DFT results

| Formula | Space group | Case | Method | Remark | Result |
|---|---|---|---|---|---|
| Cd2MgZn3S2Se4 | P1 | - | hybrid DFT (HSE06) | - | ρ 4.688 g/cm3; average nearest-neighbor distance 2.432 angstrom; length of lattice vector a 7.082 angstrom; cell length b 7.089 angstrom; lattice constant c 7.117 angstrom; average distance d_avg from Zn to the 4 nearest atoms 2.449 angstrom |
| Mn₃TaGe₂C₂ | P3m1 | - | SevenNet-l3i5 (machine-learned potential) | - | cell volume per atom 11.9 Å3/atom |
| PtCu₃Mo₄ | Fmm2 | in the unit cell of Mo₄Ir₃Pt | DFT-PBEsol | - | N(E) within ~0.2 eV of E_F 0.718 states/eV per atom |
| Na6OTe2 | P-3m1 | - | hybrid DFT (HSE06) | - | calculated electronic band gap 2.25 eV |
| Ca3PtAl3Sn2 | P-62m | - | PET-OMAD-S (machine-learned potential) | - | single-crystal elastic constant C44 56.52 GPa; Poisson's ratio (Voigt–Reuss–Hill average) 0.226; polycrystalline longitudinal sound velocity 4.722 km/s; isotropic aggregate V_S 2.810 km/s; Θ_D (elastic) 330.8 K |
| CuO | F4̄3m | -1.2% strain applied along the [110] axis | DFT (r2SCAN) | - | calculated electronic band gap 0.00 eV |
| In₂BaO₄ | I4₁/amd | - | rev-vdW-DF2 | - | electron effective mass 0.30 m_0 |
| PbNi₅ | R32 | - | hybrid DFT (HSE06) | doubtful | cell volume per atom 13.2 Å3/atom |
| WK₃O₃F₃ | R3 | - | DFT-PBEsol | - | single-crystal elastic constant C33 37.49 GPa; single-crystal elastic constant C44 19.49 GPa; Poisson's ratio (Voigt–Reuss–Hill average) 0.300; polycrystalline longitudinal sound velocity 3.772 km/s; isotropic aggregate V_S 2.018 km/s; Θ_D (elastic) 260.5 K |
| In₂Te₅ | I4/m | -4.5% biaxial (001) strain at constant perpendicular cell length | HLE16 | - | orientationally averaged electronic relative permittivity ε_r,∞ 11.93; orientationally averaged refractive index in the long-wavelength limit 3.454 |
| CoFeTa₄ | I422 | - | hybrid DFT (HSE06) | - | calculated electronic band gap 0.00 eV |
| MgYIr2Ge2 | P-3m1 | - | hybrid DFT (HSE06) | - | lowest zone-center optical phonon frequency (negative if imaginary) 81.87 cm-1 |
| La₂Br₄ICl | Amm2 | - | DFT (r2SCAN) | - | cell volume per atom 33.8 Å3/atom |
| Au₂Cs₃Br | P4/mmm | - | DFT-PBEsol | - | hole effective mass (harmonic mean over directions) 0.323 m_0; modulus of rigidity (Hill average) 8.90 GPa; VRH-averaged elastic modulus E 22.31 GPa; single-crystal elastic constant C11 25.48 GPa; single-crystal elastic constant C12 9.90 GPa |
| WTaS₄ | P1 | - | rVV10 | - | N(E) within ~0.4 eV of E_F 0.470 states/eV per atom |
| SnIn₂GeTe₆ | P31m | - | BEEF-vdW | - | cell volume per atom 36.4 Å3/atom |